We ran a fit to the RPA's screening (on r2SCAN's bands) on CaAl2O4 (monocalcium aluminate) [#182] and found that its inverse range of the screening is 1.35 Å⁻¹.
We ran a fit to the RPA's screening (on r2SCAN's bands) on SiBr2Cl2 (dibromodichlorosilane) [#14] and found that its inverse range of the screening is 1.22 Å⁻¹.
We ran a fit to the RPA's screening (on r2SCAN's bands) on ZnAlAsSe [#25] and found that its inverse range of the screening is 1.20 Å⁻¹.
When GaAl2N3 [Cm] is calculated with a fit to the RPA's screening (on r2SCAN's bands), the inverse range of the screening is 1.40 Å⁻¹.